Calculated properties

Compound  Symmetry  Functional  Result  experimental value
Mn2B  P-1  r2SCAN  E_form -0.22 eV atom⁻¹  Mn2B (tetragonal, I4/mcm): formation enthalpy -91.6 kJ/mol (298 K)
Cd(OH)F  Pnma  HSE06+D3  calculated band gap Eg 3.76 eV  -
Pd₃Bi  Pmma  r2SCAN  total magnetic moment per atom 0.00 Bohr magnetons per atom  -
Mg₃Be₁₂Al₂N₁₂  P3̄1m  r2SCAN  bulk modulus B 212 GPa  -